Calculated properties

Within PBE, MnS (R-3m) (-1.5% biaxial strain in the (0001) plane) is found to have a relative change in the (0001) interplanar spacing of 1.270 %. Within GLLB-SC, PbSiS4 (No. 82) is found to have an average electron effective mass of 0.70 m0. Zr2Nb2WRe (No. 12) was studied in PBEsol, where its average volume per atom equals 18.6 Å^3/atom. Within PBEsol, ordered Sc0.5In0.5N (No. 166) (-0.75% strain applied along the [0001] axis) is found to have an average volume per atom of 11.8 Å^3/atom. Na2GeO2 (No. 19) (lattice parameters set to Na2SnO2 values) was studied in HSE06@PBE, where its theoretical minimum direct band gap equals 3.510 eV. CdZnIn4O8 (F-43m) was studied in HSE06@PBE, where its theoretical minimum direct band gap equals 2.462 eV. GeZrO4 (No. 166) (lattice parameters set to HfZrO4 values) was studied in PBE, where its theoretical minimum direct band gap equals 1.622 eV. ordered Hg0.5Cd0.5S0.5Te0.5 (No. 156) was studied in LDA, where its average volume per atom equals 29.0 Å^3/atom.